Simulation summary

scalar-relativistic PBE0 predicts that an isolated pair of neutral Ti and Ir atoms (lowest electronic state found, relative to the separate atoms) (remark: not checked against measurements) has a pair potential V(r) at r = 0.7 Å of 678.2 eV, a pair potential V(r) at r = 0.8 Å of 385.4 eV and a pair potential V(r) at r = 0.9 Å of 223.8 eV.
HSE06 ΔSCF on r²SCAN+rVV10 geometries predicts that an O atom (bonded to H and C; donating an H bond to O) of intact adsorbed HCOOH on clean anatase TiO2(101) (surface coverage 0.86 nm⁻²) (remark: not checked against measurements) has an O 1s core-level shift (CLS) from the O with H and C as bonded neighbors in an isolated HCOOH molecule of -1.52 eV.
r²SCAN+rVV10 gives a surface O atom (bonded to 3 Al; 2.4 Å below the surface's top heavy atom; one of 14 alike) of hydroxyl-terminated alpha-Al2O3(0001) with 5.1 terminal and 5.1 bridging OH groups per square nanometer a min. O-Al bond distance of 1.75 Å and a longest O–Al bond length of 1.87 Å.
DFT-PBEsol gives LaNiPO (space group P4/nmm) (r2SCAN lattice parameters and atomic positions) a ballistic conductance per unit area across the (001) plane of 0.0399 ×10¹⁵ S/m², a ballistic conductance per unit area across the (100) plane of 0.589 ×10¹⁵ S/m², a ballistic conductance per unit area across the (110) plane of 0.550 ×10¹⁵ S/m², a ballistic conductance per unit area across the (101) plane of 0.529 ×10¹⁵ S/m² and a ballistic conductance per unit area across the (111) plane of 0.521 ×10¹⁵ S/m².
HSE06//r²SCAN+rVV10 predicts that the removal of one surface atom as H2O(g) on hydroxylated wurtzite ZnO(0001) carrying 5.6 μ-OH per nm², after 0.9 HCl per nm² were adsorbed (A = 1.08 nm² per surface cell) (remark: not checked against measurements; a rebuilt layer, which a real surface needn't reach; an upper bound; the polar slab has an unscreened field) has an energy required for removal at the least strongly held site found, any ligands being taken from the surface of 1.15 eV.
PBE0-D3(BJ)/SMD//B3LYP-D4 gives the aqueous cleavage of the Si-O bond of Si(OSiH3)3-OH (a cluster model of SiO2) by HF with acetic acid (3 further explicit waters, etchant at 1 mol/L, its parts already together, associative path) (remark: this method missed its lab check) an effective activation Gibbs energy at 25 °C (maximum rise above the lowest preceding minimum, reactants included) of 57.1 kJ mol⁻¹ and a log10 of the per-bond transition state theory rate in s⁻¹ at 25 °C with 1 M preformed etchant complex of 2.8.
DFT-PBEsol gives P at the coincidence interface of Mo(110) with N-terminated TiN(111) (one solute atom per 0.98 nm², matched at 14:13 surface cells, rotated by 0.8°, TiN strained by 0.2% and -2.7%) (remark: the same calculation in r2SCAN missed its lab check; an idealized interface, with no sites tried inside the TiN; the fracture surfaces are metastable) a Rice-Wang embrittlement energy per solute atom, signed negative for embrittlers and positive for cohesion enhancers, solute ending up on the Mo fracture surface of -1.61 eV.
DFT (r2SCAN) predicts that a Zn atom (bonded to 5 O at 1.97 to 2.13 Å) in amorphous In-Ga-Zn-O (In:Ga:Zn = 3:1:1) (quenched structure 2, no defects) (remark: such values missed their lab check; a learned potential made the glass) has a ⁶⁷Zn C_Q of 22.0 MHz and an EFG tensor asymmetry of 0.53.
PBEsol on HSE06 geometries gives Mn on In's site in bixbyite In2O3 (space group Ia-3) (charge +1, spin 3/2, on the In site with 6 O at a mean 2.18 Å, about S6 symmetry, nucleus: In with 6 O at 2.12 to 2.28 Å, 3.31 Å from the atom with the most spin, mean of 6 alike) a CQ(¹¹⁵In) of 146 MHz and a Voronoi atomic spin population ρ of 0.008 electrons.
PBE0-D4//rev-vdW-DF2 gives solid In(C5H10NOS)(Et)2 (C5H10NOS has SMILES CCN(CC)C(=O)[S-]) (molecules joined by long bonds, space group P21/c, 4 formula units per primitive cell) (remark: the same calculation in rev-vdW-DF2 missed its lab check on differences between like compounds) an E_sub (no ZPE or thermal corrections) of 116.3 kJ mol⁻¹, an enthalpy of sublimation at 298 K of 111.9 kJ mol⁻¹ and a D4 term of the sublimation energy excluding zero-point and thermal effects of 116.8 kJ mol⁻¹.
binary-encounter-Bethe (BEB) theory on Hartree-Fock orbitals with an ωB97M-V threshold predicts that gaseous GaF3(NHMe2) (name: (dimethylamine)trifluorogallium) (remark: not checked against measurements) has a peak value of the total electron ionisation cross-section Q_ion of 12.1 Å² and an electron energy E_max at peak ionization cross section of 104 eV.
r²SCAN-D4//PBE0-D3(BJ) predicts that the gas-phase reaction Ni(allyl)(hfac) → Ni(hfac) + allyl (hfac: hexafluoroacetylacetonato) (remark: not checked against measurements) has a bond dissociation enthalpy at 298 K of 276.9 kJ mol⁻¹.